Task: estimate the DFT (LDA) result for H<sub>5</sub>NCl<sub>2</sub> (No. 44).
Answer: incompressibility 22 GPa

Q: What does DFT-r2SCAN give for BaMn2BiAs (I4mm) (remark: not the ground state; doubtful: it relaxed to a cell whose proportions differ from the given one's by over 8%)?
A: The average volume per atom is 27.1 Å3/atom.

Q: What does DFT-r2SCAN give for YTiB4 (P6/mmm)?
A: The density of states N(E) averaged over approximately E<sub>F</sub> ± 0.2 eV is 0.246 states/eV per atom, the polarization-averaged intraband plasma energy is 5.390 eV, the free-carrier plasma energy in the ab plane is 5.683 eV, the Drude plasma energy ħω_p along the c axis is 4.750 eV, the direction-averaged ρλ is 11.56 10⁻¹⁶ Ω m² and the basal-plane resistivity scaling figure of merit (ρ<sub>0λ</sub>) is 10.47 10⁻¹⁶ Ω m².

Q: What does DFT-PBEsol give for Sr<sub>2</sub>ZnAs<sub>2</sub> (No. 156)?
A: The incompressibility is 38 GPa.

Q: What does DFT-PBEsol give for ordered LaAgSb<sub>0.5</sub>P<sub>0.5</sub> (No. 187)?
A: The direction-averaged ρλ is 15.88 10⁻¹⁶ Ω m², the basal-plane resistivity scaling figure of merit (ρ<sub>0λ</sub>) is 15.35 10⁻¹⁶ Ω m², the bulk resistivity × MFP, c direction is 17.05 10⁻¹⁶ Ω m², the Poisson's ratio (Voigt–Reuss–Hill average) is 0.296, the longitudinal wave speed c<sub>L</sub> in a polycrystal is 4.175 km s⁻¹ and the aggregate shear-wave velocity V<sub>S</sub> is 2.246 km s⁻¹.

Task: estimate the vdW-DF2 result for In4BiSb3 (P-43m) (+2.4% uniaxial strain along [001]) (remark: without LO-TO splitting).
Answer: highest phonon wavenumber at q = 0 (without LO–TO splitting) 138 cm^-1

Q: What does DFT (LDA) give for MgZrIrIn (No. 216)?
A: The calculated direct band gap is 1.319 eV.

Task: estimate the DFT (LDA) result for chalcopyrite MgSiAs2 (I-42d) (+3% biaxial strain in the (001) plane).
Answer: average volume per atom 23.1 Å3/atom

Task: estimate the DFT-HSE06 result for BaPbMo<sub>2</sub>O<sub>8</sub> (No. 82) (remark: doubtful: it includes the strain energy of another functional's geometry).
Answer: enthalpy of mixing ΔH<sub>mix</sub> from the I41/a end members PbMoO<sub>4</sub> and BaMoO<sub>4</sub> 5.380 meV per atom

Q: What does r2SCAN+D3(BJ)-ATM give for Fr<sub>2</sub>CuAgTiS<sub>4</sub> (No. 21)?
A: The average electron effective mass is 0.90 m0.

Task: estimate the DFT-r2SCAN result for BeZn3SeTe3 (Amm2).
Answer: ρ 5.418 g/cm³, average nearest-neighbor distance ⟨d<sub>NN</sub>⟩ 2.461 Å, unit-cell parameter a 4.164 Å, length of lattice vector b 8.327 Å, c 11.79 Å and average distance from the Be site to its 4 nearest neighbors 2.466 Å

Q: What does SOGGA give for BaRu<sub>2</sub>AsP (No. 107)?
A: The average volume per atom is 19.7 Å3/atom.

Q: What does DFT-HSE06 give for strontium molybdate (No. 166) (keeping the SrUO<sub>4</sub> lattice)?
A: The calculated direct band gap is 1.627 eV.

Q: What does DFT (LDA) give for ordered CoGeS<sub>0.5</sub>Te<sub>1.5</sub> (No. 160)?
A: The density of states N(E) averaged over approximately E<sub>F</sub> ± 0.2 eV is 0.603 states/eV per atom.

Task: estimate the r2SCAN+D3(BJ) result for Ca<sub>2</sub>CdI<sub>6</sub> (No. 162).
Answer: ΔE<sub>f</sub> -1.72 eV atom⁻¹

Task: estimate the HSE06+BSE result for CdZn3Si2O8 (R-3m).
Answer: refractive index at 589 nm including excitonic effects 1.922

Q: What does CHGNet 0.3.0 (machine-learned potential) give for stannite copper zinc germanium sulfide (No. 121)?
A: The lowest zone-center optical phonon frequency (negative if imaginary) is 60.30 cm^-1.

Task: estimate the PET-OMat-S (machine-learned potential) result for NaGeO<sub>6</sub>I (No. 149) ((0001) biaxial strain, ε = -3%).
Answer: strain energy 22.85 meV per atom and mean in-plane stress (negative in compression) -9.559 GPa

Task: estimate the RS-DDH result for ordered Zn<sub>0.5</sub>Cd<sub>0.25</sub>Hg<sub>0.25</sub>S<sub>0.75</sub>Se<sub>0.25</sub> (No. 6) ((001) biaxial strain, ε = -2.4%).
Answer: calculated direct band gap 1.620 eV

Q: What does DFT-PBEsol give for Ti<sub>3</sub>NbCu<sub>2</sub>Al<sub>6</sub> (No. 160)?
A: The density of states N(E) averaged over approximately E<sub>F</sub> ± 0.4 eV is 0.779 states/eV per atom, the maximum phonon frequency at Γ (simulation cell) is 541.8 cm^-1 and the enthalpy of mixing ΔH<sub>mix</sub> from the R-3m end members Nb<sub>2</sub>CuAl<sub>3</sub> and Ti<sub>2</sub>CuAl<sub>3</sub> is 3.622 meV per atom.

Q: What does r2SCAN+D3(BJ) give for Hf2ZrSeTe5 (P3m1) (at 6 GPa) (remark: without LO-TO splitting)?
A: The highest phonon wavenumber at q = 0 (without LO–TO splitting) is 252 cm^-1.

Task: estimate the LAK result for Sr<sub>2</sub>ScO<sub>4</sub> (No. 139).
Answer: ΔE<sub>f</sub> -3.06 eV atom⁻¹

Q: What does MACE-MPA-0 (machine-learned potential) give for Rh2Ga2Ge (P-3m1)?
A: The lowest zone-center optical phonon frequency (negative if imaginary) is 102.5 cm^-1.

Task: estimate the DFT-PBEsol result for K<sub>2</sub>Mg<sub>3</sub>SiP<sub>4</sub> (No. 21).
Answer: lowest zone-center optical phonon frequency (negative if imaginary) 60.59 cm^-1, ⟨ε<sub>∞</sub>⟩ 6.516, average κ<sub>L</sub> at room temperature 1.745 W m-1 K-1, directionally averaged lattice thermal conductivity at room temperature without isotope scattering 1.768 W m-1 K-1 and n<sub>∞</sub> (orientational average) 2.553